First-principles data

| compound | symmetry | system | functional | remark | result |
|---|---|---|---|---|---|
| gas-phase dissociation GaMe(NEt2)⁺ → Ga(NEt2) + CH3⁺ | - | - | ωB97M-V//ωB97X-D3(BJ) | not checked against measurements | dissociation energy at 0 K 5.16 eV |
| gas-phase reaction La(NHMe)3 → La(NHMe)2 + NHMe | - | - | a collision-limit estimate on PBE0-D3(BJ) | not checked against measurements | log10 of an upper bound on the high-pressure rate constant in s⁻¹ (200 °C) -18.5; log10 of an upper bound on the high-pressure rate constant in s⁻¹ (300 °C) -11.9; log10 of an upper bound on the high-pressure rate constant in s⁻¹ (400 °C) -7.2 |
| oxygen vacancy in amorphous indium–zinc oxide (In:Zn atomic ratio 1:3) | - | sample #7, 153 atoms | HSE06 (relaxed in HSE06) | a learned potential made the glass; not checked against measurements; the RPA puts such levels lower in energy | transition level below conduction band (+2/0, between each charge's most stable site) -0.32 eV |
| acetone adsorbed on amorphous HfO2 with 6.7 OH per nm² | - | not dissociated, surface concentration 0.84E14 cm-2 | RPBE-D3//r²SCAN+rVV10 | not checked against measurements; one small patch, and a learned potential made the glass; a bond of the surface opens | adsorption energy (negative if bound) -0.67 eV |
| gas-phase reaction HfCpCl3 + cyclo[OSiH2OSiH2OSiH2] → Hf(OSiH2OSiH2OSiH2Cl)CpCl2 | - | second reactant: a molecular model of a siloxane ring of three Si; surface modeled: silica | PBE0-D3(BJ)//ωB97X-D3(BJ) | not checked against measurements | activation enthalpy at 298 K (from separated reactants, singlet path) 48.0 kJ/mol |
| perovskite SrTiO3 with 1 Zr for Ti in 4 formula units | - | (001) film at +2% biaxial strain, space group P1, pseudocubic axes a ≤ b | LDA | the same calculation in r2SCAN+rVV10 missed its lab check; for one orientation of the dopants; the cell is polar, so this may be a frozen ferroelectric's response; r2SCAN+rVV10 missed a lab check of how strain shifts anatase's soft mode; omits the quantum motion that keeps real SrTiO3 non-polar | soft-mode frequency along a 68 cm-1; soft-mode frequency along b 56 cm-1; soft-mode frequency along c 113 cm-1; soft-mode share of the ionic permittivity along a 0.12; soft-mode share of the ionic permittivity along b 0.26; soft-mode share of the ionic permittivity along c 0.26 |
| magnesium- and silicon-codoped wurtzite AlN, with 4.17% and 4.17% of cation sites occupied, respectively | - | zero external stress, random alloy modelled by one Al$_{44}$Mg$_{2}$Si$_{2}$N$_{48}$ SQS | r²SCAN+rVV10 | not checked against measurements | lattice constant a 3.106 Å; lattice constant c 4.977 Å |
| isolated neutral H–Te atom pair | - | state: lowest found, energy reference: free atoms | scalar-relativistic CCSD(T) | not checked against measurements | interaction energy (0.25 Å apart) 687.7 eV; interaction energy (0.3 Å apart) 463.5 eV; interaction energy (0.35 Å apart) 320.4 eV; interaction energy (0.4 Å apart) 227.3 eV; interaction energy (0.45 Å apart) 165.7 eV; interaction energy (0.5 Å apart) 123.7 eV |
| fcc Rh Σ5(001) twist GB with Mn solute | - | substitutional at Rh site, 1.38 solute atoms/nm² | r²SCAN + Landauer transport | this method missed its lab check on pure metals' clean boundaries; what a magnetic solute adds depends strongly on the functional; may not be converged | specific resistance of one spin channel alone (spin up) 0.864 fΩ m²; specific resistance of one spin channel alone (spin down) 0.908 fΩ m² |
| hydroxylated α-Al$_{2}$O$_{3}$(0001) with a bridging OH density of 15.3 nm⁻² | - | band of the bend of OH bonded to two Al (mixed with the rock of CH3 bonded to Si; the 2nd highest in wavenumber of 3 such; 2 modes per cell) at the reacting site after the step O-H* + SiMe3Cl → O-SiMe3* + HCl, 1.4 nm² per periodic cell | r²SCAN+rVV10 | not checked against measurements; the product may have lower forms | infrared intensity (per cell, field normal to the surface) 21 km/mol |
| gas-phase dissociation RuMe(CO)2⁻ → Ru(CO)2⁻ + CH3 | - | - | ωB97M-V//ωB97X-D3(BJ) | not checked against measurements; unsure, as CCSD(T) disagrees | dissociation energy at 0 K 2.88 eV |
| Ru(0001) surface with a 1/4 ML p(2×2) oxygen adlayer in hcp hollow sites | - | C atom (in C3H9Si; bonded to 3 H and Si; one of 3 alike) of reacted SiHMe3 (split into C3H9Si (on O) and H (on Ru)), θ = 0.99 nm⁻² | r²SCAN ΔSCF on r²SCAN+rVV10 geometries | its lab check passed, but had no case like this; other products may be lower; the hole is probably overscreened in this small cell | core-level C 1s binding energy (from the Fermi level, calibrated to one measured line) 284.15 eV |
| Pt(111) + 3.7 Cl nm⁻² (terrace) | - | etch step *PtCl3 + *Cl → PtCl4(g) (the Pt is an adatom, and takes Cl from the terrace), 1.07 nm² slab cell | r²SCAN+rVV10 | its electronic state is in doubt | Bader charge of the reacting Cl atom at the transition state -0.34 e |
| CaF2 | Fm-3m | C on Ca's site | HSE06 | this charge state isn't settled | distance from the C atom to its nearest neighbour, F (charge +2) 1.29 Å; displacement of the C atom from the lattice site (charge +2) 0.77 Å; distance from the C atom to its nearest neighbour, F (charge 0) 1.29 Å; displacement of the C atom from the lattice site (charge 0) 1.21 Å; distance from the C atom to its nearest neighbour, F (charge -1) 1.29 Å; displacement of the C atom from the lattice site (charge -1) 1.48 Å |
| amorphous indium-zinc oxide (1:1 In:Zn) | - | O atom (of a hydroxyl; neighbours Zn at 1.97 Å (which has 4 O), Zn at 2.06 Å (4 O), Zn at 2.46 Å (5 O); H at 1.024 Å; 1.02 Å from the defect) at interstitial H (charge +1; as a hydroxyl; nearest metals Zn at 2.2 Å, Zn at 2.3 Å, In at 2.4 Å, Zn at 2.8 Å and In at 2.9 Å), broadened by 1 eV, energy scale aligned to the experimental peak of ZnO | LAK with a full core hole on r²SCAN geometries | not checked against measurements; a learned potential made the glass | peak cross-section of the O K-edge absorption (1st of 4 peaks) 0.81 Mb; peak cross-section of the O K-edge absorption (2nd of 4 peaks) 0.83 Mb; peak cross-section of the O K-edge absorption (3rd of 4 peaks) 1.51 Mb; peak cross-section of the O K-edge absorption (4th of 4 peaks) 0.36 Mb |
| amorphous gallium-zinc oxide (2:1 Ga:Zn) | - | Ga atom (neighbours O at 1.81, 1.83 and 1.90 Å; nearest metal Ga at 3.06 Å; 2.05 Å from the defect) with the most spin in its sphere at an O vacancy holding one H (charge 0; as H on metal; the missing O was bonded to 3 Ga; nearest metals Ga at 1.6 Å, Ga at 2.1 Å, Ga at 2.1 Å, Zn at 3.4 Å and Ga at 3.5 Å) | LAK on r²SCAN geometries | not checked against measurements; a learned potential made the glass; the isotropic part lacks core polarization; this form is never the stable one in HSE06 | isotropic ⁶⁹Ga hyperfine coupling 1085 MHz; principal ⁶⁹Ga hyperfine value (smallest in size) 1029 MHz; principal ⁶⁹Ga hyperfine value (middle in size) 1031 MHz; principal ⁶⁹Ga hyperfine value (largest in size) 1196 MHz |
| addition channel of the gas-phase MoO$_{2}$I$_{2}$ + SiH$_{4}$ reaction leading to Mo(SiH$_{3}$O)(OH)I$_{2}$ | - | - | PW6B95-D3(BJ)//ωB97X-D3(BJ) | not checked against measurements | reaction enthalpy at 298 K -86.5 kJ/mol |
| Au | Fm-3m | jump of one solute Rh atom into a neighboring Au vacancy, 2.92 Å jump with fractional vector 0, 0.5, 0.5 | r²SCAN | not checked against measurements; may depend on the cell's size | energy barrier 1.16 eV |
| AlN | - | $\mathrm{O_{N}}$ center, 1E20 defects/cm3 of charge -1, O relaxes away from the ideal site, no phonon scattering by carriers, direction-averaged | PBEsol (partly with r²SCAN force constants) + T-matrix and Boltzmann transport | the same calculation in r2SCAN missed its lab check on dopants that give free carriers | lattice thermal conductivity at 300 K (with only the defect's mass change) 312 W/(m K) |
| N_O in the TiN(001)–m-HfO$_{2}$(010)–TiN(001) capacitor stack | - | interface #1, 10.0 Å from the electrode's outermost atomic layer, in the monoclinic phase of HfO$_{2}$, CN = 3 (Hf), 9.4×10¹³/cm² | HSE06 | one site in one model | charge state at the electrode's Fermi level -1 e; number of Bader electrons that the electrode gains from the defect -0.47; length of the N atom's shortest bond, to Hf 1.97 Å; Bader charge of the N atom -1.70 e |
| polar orthorhombic (Pca21) ZrO$_{2}$ with Y on 12.5% of the cation sites and Ta on 12.5% of the cation sites | - | stress-free, one Zr$_{24}$Y$_{4}$Ta$_{4}$O$_{64}$ SQS, monodomain, 1 = long axis, 3 = polarization direction with fluorite as the nonpolar reference | LDA | not checked against measurements | piezoelectric constant d33 -4.1 pm/V; piezoelectric constant d31 -1.2 pm/V; piezoelectric constant d32 -2.4 pm/V; piezoelectric constant d15 -2.0 pm/V; piezoelectric constant d24 9.7 pm/V; piezoelectric constant d33,f of a clamped film (along c) -5.36 pm/V |
| Si(100)-(2×1):H with one H per dimer atom | - | reaction Si-H* + MoCp2H2 → Si-MoH2(C5H5)* + CpH (MoCp2H2 = bis(cyclopentadienyl)dihydridomolybdenum), cell footprint 1.18 nm², gas pressure set to 10 Pa | transition-state theory on optB88-vdW//r²SCAN+rVV10 | r2SCAN+rVV10 missed its lab check on sticking probabilities; a higher saddle may lie on the way; a lower path may exist; an upper limit; with estimated vibrations | log10 of the net rate per site in s⁻¹, ignoring competing reactions (150 °C) -10.9; log10 of the net rate per site in s⁻¹, ignoring competing reactions (250 °C) -8.9; log10 of the net rate per site in s⁻¹, ignoring competing reactions (350 °C) -7.5; log10 of the net rate per site in s⁻¹, ignoring competing reactions (450 °C) -6.5 |
| MgO | - | $\mathrm{Y_{Mg}}$ center, q = +1 | PBEsol | - | on-site force constant of Y (in any direction) 22.7 eV/Å² |
| beta-N$_{4}$Si$_{3}$ | P6$_{3}$/m | $\mathrm{C_{N}}$–$\mathrm{C_{Si}}$ pair, charge -1, on the N site with 3 Si at 1.73 to 1.74 Å, atom: C with 1 C at 1.37 Å and 2 Si at 1.81 Å, part of the defect | r²SCAN | - | Bader charge of C (ground state) -1.38 e |